Simulation summary

DFT (LDA) gives Cl incorporated on the S sublattice (ClS) in In$_{4}$Se$_{3}$S (space group P6$_{3}$mc, #186) (1 of 6 replaced) (remark: doubtful: it includes the strain energy of another functional's geometry) a substitution energy of 0.54 eV.
PET-OMat-S (machine-learned potential) predicts that Y incorporated on the La sublattice (YLa) in AlRu$_{2}$LaO$_{6}$ (space group Pmn2$_{1}$, #31) (1 of 4 replaced) has a substitution energy of -0.23 eV.
hybrid DFT (HSE06) gives Ta incorporated on the Hf sublattice (TaHf) in CrHf$_{2}$B$_{6}$ (space group P-31m, #162) (1 of 6 replaced) a substitution energy of 0.35 eV.
PET-OMat-S (machine-learned potential) predicts that In incorporated on the Pd sublattice (InPd) (site 2 of 3) in Al$_{3}$Pd$_{4}$La$_{2}$Si (space group P-4m2, #115) (1 of 16 replaced) has a substitution energy of 1.21 eV.
hybrid DFT (HSE06) gives Se incorporated on the C sublattice (Se$_{C}$) in MAX-phase GaV$_{2}$C (1 of 8 replaced) (remark: doubtful: it includes the strain energy of another functional's geometry) a substitution energy of 4.27 eV.
hybrid DFT (HSE06) predicts that Pd substituting for Ni in Mg3NiO4 (space group Pm-3m) (1 in 8) has a substitution energy of 3.11 eV.
DFT-PBEsol predicts that W incorporated on the Ga sublattice (WGa) in chalcopyrite GaAgS$_{2}$ (1 of 10 replaced) has a substitution energy of 2.94 eV.
DFT (r2SCAN) gives Tl incorporated on the Cd sublattice (TlCd) in a sheet of CdBr$_{2}$ (1 of 12 replaced) a substitution energy of 1.55 eV.
PBEsol+D3 gives Sb substituting for Ge in Si4C3Ge (space group Amm2) (1 in 4) (remark: doubtful: it includes the strain energy of another functional's geometry) a substitution energy of 1.59 eV.
BEEF-vdW predicts that Zn substituting for Ag (8-fold site) in Mg5Ag4Cu (space group P4/mmm) (1 in 16) (remark: doubtful: it includes the strain energy of another functional's geometry) has a substitution energy of 0.26 eV.
r²SCAN+rVV10 gives Si incorporated on the Sn sublattice (SiSn) in SnGa$_{3}$Co$_{4}$ (space group R-3m, #166) (1 of 4 replaced) a substitution energy of -1.36 eV.
DFT-PBEsol predicts that Hg substituting for Au (next to 7 Au and 3 In) in Au7In3 (space group P-3c1) (1 in 42) has a substitution energy of 0.30 eV.